- orthorhombic TeSe3O8 (Ama2), -3% uniaxial strain along [010]: DSH calculated minimum direct energy gap 6.044 eV
- AlB2-type YB2 (P6/mmm): DFT-PBEsol calculated band gap E_g 0.00 eV [measured: band gap = 0 eV (metallic, no gap)]
- BeCd2STe2 (Cm): DFT-r2SCAN D_calc 5.299 g cm⁻³, average nearest-neighbor distance 2.382 angstrom, a-axis lattice constant 13.91 angstrom, b 4.243 angstrom, c lattice constant 6.092 angstrom, β (conventional cell) 114.7 °
- orthorhombic CaBa2Na3P2As (Amm2), on the lattice of Na3Ba2CaP2Sb: DFT-r2SCAN lowest q = 0 optical phonon frequency ν_opt (minus sign if imaginary) 61.78 1/cm, mean clamped-ion dielectric constant 7.473, long-wavelength refractive index n_∞ averaged over polarisation directions 2.734
- tetragonal Zn4SSe3 (I-42m): DFT-PBEsol (remark: without LO-TO splitting) top zone-centre optical mode 298 1/cm
- Sr3CaS4 (P4/mmm): MACE-MPA-0+D3(BJ) (machine-learned potential) C44 28.63 GPa, isotropic Poisson ratio (VRH) 0.228, polycrystalline longitudinal sound velocity 5.517 km/s, isotropic aggregate V_S 3.274 km/s, Debye temperature derived from elastic moduli 365.2 K
- rhombohedral NiTe (R3m), on the lattice of PdTe: HSEsol electronic density of states near the Fermi level (within about 0.2 eV) 0.343 states/eV per atom
- trigonal Ge4S3SeTe4 (P3m1): HSEsol+SOC calculated band gap E_g 0.00 eV
- hexagonal CuTi2C (P6_3/mmc): DFT-HSE06 calculated band gap E_g 0.00 eV
- monoclinic Zn2CdMgS4 (Cm), +0.8% biaxial strain in the (001) plane: DFT-r2SCAN elastic strain energy 0.762 meV per atom, average in-plane stress (tensile positive) 0.699 GPa
- hexagonal Al3PdCa3Ge2 (P-62m): DFT-PBEsol (remark: doubtful) electronic density of states near the Fermi level (within about 0.2 eV) 0.399 states/eV per atom
- RuPd3Al4 (Im-3m): DFT-r2SCAN D_calc 7.897 g cm⁻³, average nearest-neighbor distance 2.623 angstrom, a-axis lattice constant 6.057 angstrom, Pd–neighbour distance averaged over the 8 closest atoms 2.623 angstrom, Ru–neighbour distance averaged over the 8 closest atoms 2.623 angstrom
- cubic Cu2Mo (Fd-3m): DFT-HSE06 calculated band gap E_g 0.00 eV
- orthorhombic In4Cu2SbPTe4 (C222): DFT-HSE06 E_f -0.37 eV atom⁻¹
- monoclinic NiPdAg3 (P2/m), at 4 GPa: EAM (force field) (remark: without LO-TO splitting) top zone-centre optical mode 230 1/cm
- monoclinic La3H3I2ClBr3 (Cm): HISS+SOC calculated minimum direct energy gap 4.910 eV
- cubic GaAl3 (Pm-3m): DFT-PBEsol E_f 0.01 eV atom⁻¹
- orthorhombic Al5PtTaTi (Pmm2): DFT-PBEsol E_f -0.48 eV atom⁻¹
- BaMg2Se2S (Imm2): DFT-r2SCAN maximum phonon frequency at Γ (simulation cell) 310.0 1/cm, ΔH_mix relative to BaMg2S3 (Immm) and BaMg2Se3 (Immm) 1.286 meV per atom
- CsYSTe (R3m): DFT-r2SCAN calculated band gap E_g 1.56 eV
- MgZnGeSe2S2 (C2): WC E_f -0.74 eV atom⁻¹
- HfRhBi (F-43m): DFT-PBEsol E_f -0.66 eV atom⁻¹
- 4H-Au (P63/mmc): TM electronic density of states near the Fermi level (within about 0.2 eV) 0.289 states/eV per atom, mean Fermi velocity ⟨v_F⟩ 13.10 10⁵ m/s
- monoclinic Fe2CaI6 (C2/m): rVV10 atomic volume 34.8 Å³ per atom
- CaAg4P2 (Cmmm), +1.6% biaxial strain in the (001) plane: PET-MAD-S 1.6 (machine-learned potential) lowest q = 0 optical phonon frequency ν_opt (minus sign if imaginary) 59.94 1/cm
- hexagonal Lu2CN2O2 (P6_3/mmc): SevenNet-l3i5 (machine-learned potential) E_f -2.27 eV atom⁻¹
- trigonal Sn2SrSe3 (P-3m1): DFT-PBEsol G_H 28.81 GPa, modulus of elasticity (Hill average) 72.98 GPa, C11 87.26 GPa, C12 26.49 GPa, C13 41.04 GPa
- tetragonal Al2PdV (P4/mmm): vdW-DF2 electronic density of states near the Fermi level (within about 0.2 eV) 0.786 states/eV per atom, mean Fermi velocity ⟨v_F⟩ 2.896 10⁵ m/s, unscreened plasma energy averaged over polarisation directions 3.800 eV, ab-plane unscreened plasma frequency 3.698 eV, c-axis Drude plasma frequency 3.996 eV, orientation-averaged ρλ product 11.96 10⁻¹⁶ Ω m²
- monoclinic Sc4PAsBi2 (P2/m): DFT-PBEsol atomic volume 22.3 Å³ per atom
- K2VBr3F (Immm): PET-OMat-S (machine-learned potential) (remark: not the ground state) atomic volume 28.2 Å³ per atom
- orthorhombic ZnPdLa2 (Amm2): HSEsol electronic density of states near the Fermi level (within about 0.2 eV) 0.885 states/eV per atom, mean Fermi velocity ⟨v_F⟩ 2.701 10⁵ m/s
- Mg2Cd3S2Te3 (Imm2): DFT-HSE06 calculated band gap E_g 1.71 eV